DFT results

| formula | system | functional | remark | formation energy (charge 0) [eV] | formation energy (charge -1) [eV] | formation energy (charge -2) [eV] |
|---|---|---|---|---|---|---|
| O interstitial in an amorphous In-Zn mixed oxide (In:Zn = 1:1 by moles of metal) | at a site where it rests at charge 0 as a peroxide ion, with O bonded to Zn at 2.08 Å, In at 2.18 Å, and O bonded to Zn at 1.96 Å, In at 2.19 Å, Zn at 2.36 Å, Fermi level at the conduction band minimum, against ½O2 | HSE06 (relaxed in HSE06) | a learned potential made the glass; not checked against measurements, and a related check on crystals missed; one site in one model | 1.01 | 0.69 | -0.39 |